When ScPt4Al intermetallic in P4/mmm, no. 123 is calculated with DFT-r2SCAN, the theoretical density is 15.43 g/cm^3, the energy above the convex hull of competing phases is -6 meV/atom and the total DOS at the Fermi energy is 0.18 per eV per atom.